compound  theory  remark  result
AlP₀.₀₆₂₅As₀.₉₃₇₅/Ga₀.₀₆₂₅Al₀.₉₃₇₅As, coherently strained to (001)-oriented GaAs  HSE06 + spin-orbit coupling  -  conduction band offset of Ga0.0625Al0.9375As with respect to AlP0.0625As0.9375 0.0525 eV; valence band offset of AlP0.0625As0.9375 with respect to Ga0.0625Al0.9375As -0.0709 eV; calculated energy gap of AlP0.0625As0.9375 1.99 eV; calculated energy gap of Ga0.0625Al0.9375As 1.97 eV
Sr0.5Ba0.5HfO3/Pb0.5Sr0.5HfO3, coherently strained to (001)-oriented Pb0.5Sr0.5HfO3  a dielectric-dependent hybrid + spin-orbit coupling  this method failed a lab check: barrier for electrons  conduction band offset of Pb0.5Sr0.5HfO3 with respect to Sr0.5Ba0.5HfO3 -0.494 eV
In₀.₉₃₇₅Al₀.₀₆₂₅As₀.₉₃₇₅Sb₀.₀₆₂₅/In₀.₃₇₅Al₀.₆₂₅As₀.₇₅Sb₀.₂₅, coherently strained to (001)-oriented GaSb  HSE06 + spin-orbit coupling  -  conduction band offset of In₀.₃₇₅Al₀.₆₂₅As₀.₇₅Sb₀.₂₅ with respect to In₀.₉₃₇₅Al₀.₀₆₂₅As₀.₉₃₇₅Sb₀.₀₆₂₅ 0.735 eV; valence band offset of In₀.₉₃₇₅Al₀.₀₆₂₅As₀.₉₃₇₅Sb₀.₀₆₂₅ with respect to In₀.₃₇₅Al₀.₆₂₅As₀.₇₅Sb₀.₂₅ -0.0206 eV; calculated energy gap of In₀.₉₃₇₅Al₀.₀₆₂₅As₀.₉₃₇₅Sb₀.₀₆₂₅ 0.298 eV; calculated energy gap of In₀.₃₇₅Al₀.₆₂₅As₀.₇₅Sb₀.₂₅ 1.01 eV
InSb₀.₁₂₅P₀.₈₇₅/GaSb₀.₆₈₇₅As₀.₃₁₂₅, coherently strained to (001)-oriented GaSb  HSE06 + spin-orbit coupling  -  conduction band offset of GaSb0.6875As0.3125 with respect to InSb0.125P0.875 0.143 eV; valence band offset of InSb0.125P0.875 with respect to GaSb0.6875As0.3125 -0.539 eV; calculated energy gap of InSb0.125P0.875 0.696 eV; calculated energy gap of GaSb0.6875As0.3125 0.300 eV
In₀.₃₇₅Ga₀.₆₂₅As₀.₃₇₅P₀.₆₂₅/Ga₀.₉₃₇₅Al₀.₀₆₂₅As, coherently strained to (001)-oriented GaAs  HSE06 + spin-orbit coupling  -  conduction band offset of Ga0.9375Al0.0625As with respect to In0.375Ga0.625As0.375P0.625 0.0134 eV; valence band offset of In0.375Ga0.625As0.375P0.625 with respect to Ga0.9375Al0.0625As -0.200 eV; calculated energy gap of In₀.₃₇₅Ga₀.₆₂₅As₀.₃₇₅P₀.₆₂₅ 1.56 eV; calculated energy gap of Ga0.9375Al0.0625As 1.37 eV
SrHfO₃/YInO₃, coherently strained to (001)-oriented YInO₃  a dielectric-dependent hybrid + spin-orbit coupling  this method failed a lab check: barrier for electrons  conduction band offset of YInO₃ with respect to SrHfO₃ -0.855 eV
Ge₀.₀₃₁₂₅Si₀.₉₆₈₇₅/Ge, coherently strained to (001)-oriented Si₀.₅Ge₀.₅  HSE06 + spin-orbit coupling  -  conduction band offset of Ge with respect to Ge0.03125Si0.96875 0.653 eV; valence band offset of Ge0.03125Si0.96875 with respect to Ge -0.773 eV; calculated energy gap of Ge0.03125Si0.96875 0.801 eV; calculated energy gap of Ge 0.681 eV
In0.25Ga0.75Sb/Al0.9375Ga0.0625Sb on In0.125Al0.875Sb(001)  HSE06 + spin-orbit coupling  -  conduction band offset of Al₀.₉₃₇₅Ga₀.₀₆₂₅Sb with respect to In₀.₂₅Ga₀.₇₅Sb 0.657 eV; valence band offset of In₀.₂₅Ga₀.₇₅Sb with respect to Al₀.₉₃₇₅Ga₀.₀₆₂₅Sb 0.431 eV; calculated energy gap of In₀.₂₅Ga₀.₇₅Sb 0.323 eV; calculated energy gap of Al₀.₉₃₇₅Ga₀.₀₆₂₅Sb 1.41 eV